Task: estimate the WC result for Ba2CuAgSb2 in P-6m2 (remark: doubtful: it includes the strain energy of another functional's geometry).
Answer: ΔH_f -0.75 eV/atom

Task: estimate the PET-OMat-S (machine-learned potential) result for Cr1 Hf5 N6 in C2/m, no. 12 (remark: not the ground state).
Answer: ΔH_f -1.56 eV/atom

Task: estimate the r2SCAN result for Ca2 Ge1 Te4 in P2₁/m, no. 11.
Answer: ΔH_f -0.99 eV/atom

Q: What does rev-vdW-DF2 give for C1 Nb2 S1 Te1 in P3m1, no. 156?
A: The ΔH_f is -0.82 eV/atom.

Task: estimate the r2SCAN result for Au1 Bi1 Cd2 Sn1 in P3m1, no. 156.
Answer: ΔH_f 0.03 eV/atom

Task: estimate the PET-OMat-S (machine-learned potential) result for Al4 Ga1 N2 Sb3 in R3m, no. 160.
Answer: ΔH_f 0.02 eV/atom

Task: estimate the PET-OMat-S (machine-learned potential) result for Zr2PtNi in P21/m.
Answer: ΔH_f -0.79 eV/atom

Task: estimate the PBEsol result for Hf1 P1 Rh1 in Pnma, no. 62.
Answer: ΔH_f -1.32 eV/atom

Q: What does GAM give for Ce2 Cl5 N2 in Cmmm, no. 65 (remark: doubtful: it includes the strain energy of another functional's geometry)?
A: The ΔH_f is -0.73 eV/atom.

Q: What does r2SCAN give for Cs1 Fe1 Mn1 O6 in P3̄1c, no. 163 (remark: not the ground state)?
A: The ΔH_f is -1.33 eV/atom.

Q: What does r2SCAN+D3(BJ) give for ordered WS₁.₅Se₀.₅ in R3m, no. 160?
A: The ΔH_f is -0.89 eV/atom.

Task: estimate the PBEsol result for As2 Ba3 Sb1 in P6̄2m, no. 189.
Answer: ΔH_f -1.03 eV/atom

Q: What does HSE06 give for Al1 Ca1 N1 O1 in Pca2₁, no. 29?
A: The ΔH_f is -2.17 eV/atom.

Task: estimate the PET-OMat-S (machine-learned potential) result for MnPt7 in I4/mmm.
Answer: ΔH_f -0.19 eV/atom

Q: What does HSE06 give for O3 Pd1 Sr1 in P6₃/mmc, no. 194?
A: The ΔH_f is -1.37 eV/atom.

Q: What does PET-MAD-S 1.6 (machine-learned potential) give for ordered Mg₀.₄Cd₀.₄Hg₀.₂Te in Cm, no. 8?
A: The ΔH_f is -0.71 eV/atom.

Task: estimate the PBEsol result for F1 Ge1 O3 Pb1 Rb1 in P6̄m2, no. 187.
Answer: ΔH_f -1.54 eV/atom

Q: What does MS-PBEl give for Ga3 Ni12 Ru1 in P4/mmm, no. 123 (remark: doubtful: it includes the strain energy of another functional's geometry)?
A: The ΔH_f is -0.21 eV/atom.

Task: estimate the rev-vdW-DF2 result for S6 Sn1 Ti1 Zr1 in R3̄, no. 148 (R-3 order with 100% unlike pairs).
Answer: ΔH_f -1.16 eV/atom

Q: What does PET-OMat-S (machine-learned potential) give for As2 In3 P1 in I4̄m2, no. 119?
A: The ΔH_f is -0.23 eV/atom.

Q: What does r2SCAN+SOC give for B2 MgLa in Pm-3m (remark: doubtful: it includes the strain energy of another functional's geometry)?
A: The ΔH_f is -0.13 eV/atom.
In the lab, it shows a formation enthalpy of -24.3 kJ/mol (β-brass type, 292 K).

Task: estimate the AM05 result for Al4 Ir1 Ni2 Rh1 in R3̄m, no. 166.
Answer: ΔH_f -0.81 eV/atom

Q: What does LDA give for WInOI4 in C2/m?
A: The ΔH_f is -1.21 eV/atom.

Q: What does PBEsol give for Cu2 S1 Sn1 Te3 Zn1 in Cm, no. 8?
A: The ΔH_f is -0.23 eV/atom.

Task: estimate the r2SCAN+D3(BJ) result for C₄H₆O₂Se₂ in P1̄, no. 2.
Answer: ΔH_f -0.37 eV/atom

Q: What does vdW-DF-C09 give for Br4 Cs2 I2 Ta1 in I4/mmm, no. 139 (remark: doubtful: it includes the strain energy of another functional's geometry)?
A: The ΔH_f is -1.65 eV/atom.

Q: What does PET-MAD-S 1.6 (machine-learned potential) give for Ag1 Ba5 Zn4 in P4/mmm, no. 123?
A: The ΔH_f is -0.21 eV/atom.

Task: estimate the PBEsol result for Pd6Ga in R-3.
Answer: ΔH_f -0.21 eV/atom

Q: What does LDA give for Cd1 S3 Sn2 in I4/mmm, no. 139?
A: The ΔH_f is -0.54 eV/atom.

Q: What does r2SCAN give for potassium hexafluoroaluminate (K₃AlF₆) in I4/m, no. 87?
A: The ΔH_f is -3.43 eV/atom.
In experiments on K3AlF6 (I41/a), the formation enthalpy is -3.4804 eV/atom.

Q: What does revTPSS give for Co3 Fe3 Pt2 in P4̄m2, no. 115 (remark: doubtful: it includes the strain energy of another functional's geometry)?
A: The ΔH_f is -0.08 eV/atom.

Q: What does LDA give for FeNi6Cu in P4/mmm?
A: The ΔH_f is -0.03 eV/atom.